5-layer stack of WS2 in AbA CaC AbA CaC AcA stacking, stacking sequence read from the bottom up, capital letters denote anions by HSE06 on r2SCAN+rVV10 geometries (remark: not checked against measurements) → theoretical band-gap energy 1.70 eV
BaSnO3 crystallized in a perovskite lattice, coherently strained (111) film, biaxial ε∥ = -2%, R-3m symmetry by HSE06 on r2SCAN+rVV10 geometries (remark: not checked against measurements) → theoretical band-gap energy 2.95 eV
antipolar Pbca phase of ZrO2 with 12.5% cation-site Nb and 6.25% anion-site N substitution, fully relaxed, single Zr28Nb4O60N4 SQS by PBEsol (remark: not checked against measurements) → theoretical band-gap energy (counting any defect levels) 2.46 eV
HfO2 (polar orthorhombic, No. 29) doped with Al on 3.12% of cation sites and F on 1.56% of anion sites, fully relaxed, single Hf31AlO63F SQS by HSE06 on r2SCAN+rVV10 geometries (remark: not checked against measurements) → theoretical band-gap energy (counting any defect levels) 6.13 eV
180-degree domain wall lying in (100) in ferroelectric Pca21 HfO2, same tetragonal pattern in both domains, no polar-layer offset, -1.5% strain along a and 0% along b, both perpendicular to the polarization by r2SCAN+rVV10 (remark: not checked against measurements) → theoretical band-gap energy (of a single domain, on the supercell's k-mesh) 4.98 eV, theoretical band-gap energy (with the walls, on the supercell's k-mesh) 4.76 eV, E_VBM − E_VBM(single domain) 0.07 eV, CBM shift with respect to the single domain -0.14 eV
P21/c ZrO2 with 6.25% of the cations replaced by Fe, charge-balanced by O vacancies at 1.56% site concentration, fully relaxed, single Zr30Fe2O63 SQS by PBEsol (remark: not checked against measurements) → theoretical band-gap energy (counting any defect levels) 0.98 eV
germanium-doped Hf0.5Zr0.5O2, monoclinic P21/c polymorph, 6.25% cation-site doping, on a (111) polar-phase template at 0% epitaxial strain, in its own energetically favored orientation, one Hf15Zr15Ge2O64 quasirandom configuration by HSE06 on r2SCAN+rVV10 geometries (remark: not checked against measurements; the monoclinic phase is strongly distorted) → theoretical band-gap energy (counting any defect levels) 5.62 eV
wz-GaN with a cation-site B concentration of 2.08%, cell relaxed to zero stress, single Ga47BN48 SQS, lowest-energy polarization inversion path found with no imposed uniformity, 48 f.u. by HSE06 on r2SCAN+rVV10 geometries → theoretical band-gap energy (at the transition state) 3.15 eV